compound, space group, case, theory, result
MoCs2OF5, -, "(100)-oriented film, ~10 Å thick ({110} of the parent cubic lattice), outermost F replaced by Cl", r²SCAN, E_vac − E_CBM 4.17 eV
Al3RhMg2, P6_3/mmc, "(10-10) facet, 13.6-Å-thick slab", mTASK, work function Φ 3.50 eV